PBEsol on rescaled r²SCAN geometries run on TiAl (space group P4/mmm), Br_i, lowest-energy site, Br coordinated by 2 Al and 4 Ti, host Al pushed off lattice sites, Br from HBr with H2 released (remark: not checked against measurements; run without spin, though r2SCAN would give the crystal moments) finished: solution energy (without zero-point energy) = 3.75 eV, solution energy (with zero-point energy from r2SCAN) = 3.77 eV